Simulation summary

formula & space group & system & method & remark & enthalpy of formation [eV per atom] \\
\hline
SnNa₂GeF₄Br₂ & Pm & - & HSE06 & - & -2.02 \\
Pt₂Fe & I4₁/amd & - & PBEsol & - & -0.19 \\
AlTi₄Sb & C2/m & - & TM & doubtful: it includes the strain energy of another functional's geometry & -0.42 \\
Ga₃InSe₃S & Pm & freestanding sheet, layer number N = 1 & PET-OMat-S+D3(BJ) (machine-learned potential) & - & -0.50 \\
Zn₂Ag₃Sc & P6₃/mmc & - & optPBE-vdW & doubtful: it includes the strain energy of another functional's geometry & -0.16 \\
orthorhombic lead(II) zirconate & - & - & r2SCAN & - & -2.72 \\
Bi₄SrBaO₁₂ & C2/m & - & PBEsol & - & -1.46 \\
L12 AgCu3 & Pm-3m & - & r2SCAN+rVV10 & doubtful: it includes the strain energy of another functional's geometry & 0.10 \\